DFT (PBE) predicts that V2O3 [R-3m, #166] (under an applied pressure of 2 GPa) has a density of electronic states g(E) within roughly 0.2 eV on either side of the Fermi level of 0.383 states/eV per atom. Measurements on Ni (Fm-3m) find a shear modulus of 78.5 GPa (fcc), a Young's modulus of 210 GPa (approximate) and a C11 of 246.5 GPa (cubic, single crystal, 298 K). DFT (PBEsol) gives fcc Ni a density of electronic states g(E) within roughly 0.2 eV on either side of the Fermi level of 1.643 states/eV per atom, a mean carrier speed at the Fermi energy of 2.885 10⁵ m/s, a spin polarisation of the electronic states near the Fermi level of -79.76 %, an isotropic shear modulus μ (Hill approximation) of 107.5 GPa, a Hill-averaged Young's modulus of 278.5 GPa and a second-order elastic constant C11 of 315.3 GPa. DFT (PBEsol) predicts that hexagonal Ag2O [P-3m1] has a density of electronic states g(E) within roughly 0.2 eV on either side of the Fermi level of 0.627 states/eV per atom and a mean carrier speed at the Fermi energy of 3.878 10⁵ m/s. MS2 gives SnGePb4 [P3m1] (at 0.5 GPa) a density of electronic states g(E) within roughly 0.2 eV on either side of the Fermi level of 0.217 states/eV per atom. DFT (PBEsol) predicts that La2MnCoSi2 [P-4m2, #115] (+3.6% axial strain in the [110] direction) has a density of electronic states g(E) within roughly 0.2 eV on either side of the Fermi level of 0.879 states/eV per atom and a strain-induced change in total energy of 13.63 meV per atom. DFT (r2SCAN) gives Pb2RuSnO6 [C2/m, #12] a density of electronic states g(E) within roughly 0.2 eV on either side of the Fermi level of 0.332 states/eV per atom, a spin polarisation of the electronic states near the Fermi level of -99.83 % and a largest on-site spin moment of 1.419 Bohr magnetons. DFT (LDA) gives TiS2 [P-3m1, #164] ((0001) plane strained biaxially by +2.4%, remaining dimensions unchanged) (remark: doubtful) a density of electronic states g(E) within roughly 0.2 eV on either side of the Fermi level of 0.182 states/eV per atom. DFT (r2SCAN) gives LaInNi2O6 [R3, #146] a density of electronic states g(E) within roughly 0.2 eV on either side of the Fermi level of 0.096 states/eV per atom, a spin polarisation of the electronic states near the Fermi level of 100 % and a largest on-site spin moment of 1.033 Bohr magnetons. RPBE predicts that AuCuIn [P3m1, #156] has a density of electronic states g(E) within roughly 0.2 eV on either side of the Fermi level of 0.331 states/eV per atom and a mean carrier speed at the Fermi energy of 9.719 10⁵ m/s. rev-vdW-DF2 predicts that Pd2CuSn [P-6m2] has a density of electronic states g(E) within roughly 0.2 eV on either side of the Fermi level of 0.404 states/eV per atom and a mean carrier speed at the Fermi energy of 6.303 10⁵ m/s. AM05 gives IrCoAl4 [Cmmm, #65] a density of electronic states g(E) within roughly 0.2 eV on either side of the Fermi level of 0.429 states/eV per atom. PBE+D3(BJ) predicts that ordered VS0.5Se1.5 [P3m1, #156] (constrained to the Nb2SSe3 lattice) has a density of electronic states g(E) within roughly 0.2 eV on either side of the Fermi level of 0.442 states/eV per atom, a spin polarisation of the electronic states near the Fermi level of -56.30 % and a largest on-site spin moment of 0.890 Bohr magnetons.